Computed values

cation–anion codoped Pca2₁ HfO2 (Y on 6.25% of cation sites, F on 3.12% of anion sites), stress-free, single Hf30Y2O62F2 special quasirandom structure, collective polarization reversal through the Pbcm intermediate with oxygen crossing the cation planes
functional: r2SCAN+rVV10
transition-state volume per cation: 32.76 Å3
computed bandgap energy (at the transition state): 4.87 eV

orthorhombic antipolar Hf0.5Zr0.5O2 (space group No. 61, Pbca) containing cerium on 6.25% of its cation sites, epitaxially strained to the (111) plane of the polar phase at +3% biaxial strain, in its own lowest-energy orientation, single Hf15Zr15Ce2O64 SQS
functional: r2SCAN+rVV10
average volume per cation: 34.96 Å3
mean in-plane stress (tensile positive): 10.6 GPa

wurtzite Al0.75Sc0.25N doped with 8.33% Ga on the cation sites, zero stress, one Al32Sc12Ga4N48 special quasirandom structure (SQS)
functional: r2SCAN+rVV10
average volume per cation: 22.62 Å3
lattice constant ratio (c/a): 1.559
mean wurtzite internal parameter u: 0.3895

layered hexagonal (held flat) GaN with B on 8.33% of the cation sites, stress-free, one quasi-random Ga44B4N48 cell
functional: r2SCAN+rVV10
average volume per cation: 22.00 Å3
lattice constant ratio (c/a): 1.537

wurtzite GaN with La on 16.7% of the cation sites, (0001) film at -1% biaxial strain, one quasi-random Ga40La8N48 cell
functional: r2SCAN+rVV10
average volume per cation: 25.01 Å3
lattice constant ratio (c/a): 1.637
mean wurtzite internal parameter u: 0.3769
mean in-plane stress (tensile positive): -3.3 GPa

cation–anion codoped Pca2₁ ZrO2 (Sc on 3.12% of cation sites, F on 1.56% of anion sites), cell relaxed to zero stress, single Zr31ScO63F SQS, all units switched together via the tetragonal structure
functional: r2SCAN+rVV10
transition-state volume per cation: 33.94 Å3
computed bandgap energy (at the transition state): 4.67 eV

w-AlN:Y with Y at 25% of cation sites, located in every other (0001) cation plane, unstrained Al36Y12N48 supercell
functional: r2SCAN+rVV10
average volume per cation: 24.17 Å3
lattice constant ratio (c/a): 1.582
mean wurtzite internal parameter u: 0.3844

wurtzite GaN doped with 4.17% In on the cation sites, zero stress, one Ga46In2N48 special quasirandom structure (SQS)
functional: r2SCAN+rVV10
average volume per cation: 22.92 Å3
lattice constant ratio (c/a): 1.628
mean wurtzite internal parameter u: 0.3768

polar orthorhombic (Pca21) ZrO2 with Mg on 3.12% of the cation sites and compensating vacancies on 1.56% of the O sites, (001) film at -3% biaxial strain, one quasi-random Zr31MgO63 cell, uniform polarization reversal with the polar and spacer layers swapping roles
functional: r2SCAN+rVV10
transition-state volume per cation: 32.52 Å3
computed bandgap energy (at the transition state): 4.16 eV

polar Pca2₁ Hf0.5Zr0.5O2 containing Y on 6.25% of cation sites together with compensating O-site vacancies on 1.56% of O sites, (001) film, biaxial strain ε = -2%, one Hf15Zr15Y2O63 quasirandom cell, lowest-lying unconstrained +P to −P path found, 32 f.u.
functional: r2SCAN+rVV10
transition-state volume per cation: 33.09 Å3
computed bandgap energy (at the transition state): 4.02 eV

polar orthorhombic (Pca21) ZrO2 with Al on 12.5% of the cation sites, Ti on 6.25% of the cation sites and compensating vacancies on 3.12% of the O sites, stress-free, one quasi-random Zr26Al4Ti2O62 cell, uniform polarization reversal with the polar and spacer layers swapping roles
functional: r2SCAN+rVV10
transition-state volume per cation: 33.08 Å3
computed bandgap energy (at the transition state): 3.44 eV

cation-anion co-doped ZrO2 (Ga on 12.5% of metal sites, F on 6.25% of anion sites) in the antipolar orthorhombic Pbca phase, zero stress, one Zr28Ga4O60F4 special quasirandom structure (SQS)
functional: r2SCAN+rVV10
average volume per cation: 33.39 Å3

polar Pca2₁ Hf0.5Zr0.5O2 containing Sc on 6.25% of cation sites together with compensating O-site vacancies on 1.56% of O sites, (111) film, +1% biaxial strain, one Hf15Zr15Sc2O63 SQS
functional: r2SCAN+rVV10
average volume per cation: 33.89 Å3
average anion off-centring along the polar direction, relative to the fluorite sites: 0.263 Å
mean in-plane stress (tensile positive): 3.5 GPa

wurtzite AlN doped with 8.33% In on the cation sites, (0001) film, +2% biaxial strain, one Al44In4N48 SQS
functional: r2SCAN+rVV10
average volume per cation: 22.08 Å3
lattice constant ratio (c/a): 1.554
mean wurtzite internal parameter u: 0.3869
mean in-plane stress (tensile positive): 8.5 GPa

wurtzite AlN with Mg on 16.7% of the cation sites and Si on 16.7% of the cation sites, (0001) film at +2% biaxial strain, one quasi-random Al32Mg8Si8N48 cell
functional: r2SCAN+rVV10
average volume per cation: 21.52 Å3
lattice constant ratio (c/a): 1.548
mean wurtzite internal parameter u: 0.3877
mean in-plane stress (tensile positive): 8.1 GPa

w-Al0.75Sc0.25N with 6.25% Zr and 2.08% compensating vacancies on the cation sublattice, stress-free, single Al32Sc12Zr3N48 special quasirandom structure, lowest-barrier path found without constraints for polarization reversal in 48 formula units
functional: r2SCAN+rVV10
transition-state volume per cation: 22.93 Å3
(c/a)_TS: 1.461
computed bandgap energy (at the transition state): 2.71 eV